Simulation summary

Crystal & Case & Method & Remark & Result \\
\hline
O-vacancy defect in a-In-Ga-Zn-O of metal composition In:Ga:Zn = 1:3:2 (atomic) & site-averaged & DFT (r2SCAN) & a learned potential made the glass; not checked against measurements & Ea,min (single vacancy hop, q = +2) 0.61 eV \\
H_i in low-density a-InGaZnO4 (ρ = 4.75 g/cm³) & site-averaged & DD-PBE0 & a learned potential made the glass; not checked against measurements; in r2SCAN it would probably ionise first at some sites; a larger cell would probably lower r2SCAN's barrier at some sites & lowest activation energy for one-step transfer of H from metal to oxygen forming OH, charge -1 1.33 eV \\
interstitial H in amorphous In-Zn oxide (In:Zn = 1:2) & mean over sites & DFT (r2SCAN) & a learned potential made the glass; not checked against measurements & lowest barrier for a single proton hop to another O in the +1 charge state 0.80 eV \\
H_i in a-Ga-Zn-O (Ga:Zn = 1:1) & average over 9 sites with 1 Ga and 2 Zn in the first cation shell of the hydroxyl O & hybrid DFT (HSE06) & a learned potential made the glass; not checked against measurements & lowest barrier for a single proton hop to another O in the +1 charge state 0.70 eV \\
interstitial H in amorphous In-Ga-Zn oxide (In:Ga:Zn = 2:2:1) & mean over 3 sites with 1 In + 1 Zn around the site & hybrid DFT (HSE06) & a learned potential made the glass; not checked against measurements; in r2SCAN it would probably ionise first at some sites & lowest elementary-step migration energy of metal-bound H to another metal, charge -1 0.55 eV \\
H2 molecule at an interstitial site in amorphous InGaZnO with an In:Ga:Zn ratio of 3:1:2 & averaged over void-adjacent sites & DFT (r2SCAN) & a learned potential made the glass; not checked against measurements & lowest single-hop Ea (H2 → metal–H + OH, q = 0) 0.55 eV; minimum energy barrier for one H2 hop to another site at charge 0 0.97 eV \\
interstitial H in amorphous Ga-Zn oxide (Ga:Zn = 2:1) & mean over sites & DFT (r2SCAN) & a learned potential made the glass; not checked against measurements; in r2SCAN it would probably ionise first at some sites & lowest elementary-step migration energy of metal-bound H to another metal, charge -1 0.84 eV \\
H_i in a-In-Zn-O (In:Zn = 2:1) & mean over 8 sites with 3 In around the hydroxyl's O & hybrid DFT (HSE06) & a learned potential made the glass; not checked against measurements & lowest barrier for a single proton hop to another O in the +1 charge state 0.73 eV \\
H_i in a-In-Ga-O (In:Ga = 1:1) & site-averaged & HSE06 (relaxed in HSE06) & a learned potential made the glass; not checked against measurements; only 9 of 32 sites gave a value; in r2SCAN it would probably ionise first at some sites; a larger cell would probably lower r2SCAN's barrier at some sites & lowest activation energy for one-step transfer of H from metal to oxygen forming OH, charge -1 1.14 eV \\
V_O in a-In-Zn-O (In:Zn = 1:3) & site-averaged & DD-PBE0 & a learned potential made the glass; not checked against measurements & Ea,min (single vacancy hop, q = +2) 0.58 eV \\
an O vacancy holding two H in amorphous In-Zn oxide (In:Zn = 1:5) & mean over sites & DD-PBE0 & a learned potential made the glass; not checked against measurements; in r2SCAN it would probably ionise first at some sites & lowest elementary-step migration energy of metal-bound H to another metal, charge 0 0.94 eV \\
O-vacancy defect in a-In-Ga-Zn-O of metal composition In:Ga:Zn = 3:2:1 (atomic) & site-averaged & HISS & a learned potential made the glass; not checked against measurements & Ea,min (single vacancy hop, q = +2) 0.66 eV \\
O vacancy capturing one H in amorphous In-Zn-O (In:Zn = 1:1) & site-averaged & hybrid DFT (HSE06) & a learned potential made the glass; not checked against measurements; only 9 of 21 sites gave a value; in r2SCAN it would probably ionise first at some sites & lowest elementary-step migration energy of metal-bound H to another metal, charge +1 1.39 eV \\
O-vacancy defect in a-In-Ga-Zn-O of metal composition In:Ga:Zn = 1:2:1 (atomic) & averaged over 6 sites with 2 Ga and 1 Zn around the O site & hybrid DFT (HSE06) & a learned potential made the glass; not checked against measurements & Ea,min (single vacancy hop, q = +2) 0.73 eV \\
O vacancy capturing one H in amorphous Ga-Zn-O (Ga:Zn = 1:2) & 3 sites averaged, 4 Zn around the site & hybrid DFT (HSE06) & a learned potential made the glass; not checked against measurements & lowest activation energy for one-step transfer of H from metal to oxygen forming OH, charge +1 1.44 eV; lowest elementary-step migration energy of metal-bound H to another metal, charge +1 2.34 eV \\
interstitial hydrogen in amorphous indium gallium zinc oxide (In:Ga:Zn = 1:1:2) & N = 3 sites, environment 1 In + 1 Ga, mean & hybrid DFT (HSE06) & a learned potential made the glass; not checked against measurements; in r2SCAN it would probably ionise first at some sites & lowest elementary-step migration energy of metal-bound H to another metal, charge -1 0.62 eV \\